First-principles data

ZrTi15Sn8O48 (space group C2) was studied in r²SCANh, where its magnetic moment equals 0.00 μB per atom.